crystal	method	remark	energy cost of forming the defect [eV]
fourfold vacancy beside Ti and Y in HfO2 at Δμ(O) = −4.15 eV	VASP (PBEsol, Makov-Payne)	Fermi level 2 eV below the conduction edge	1.90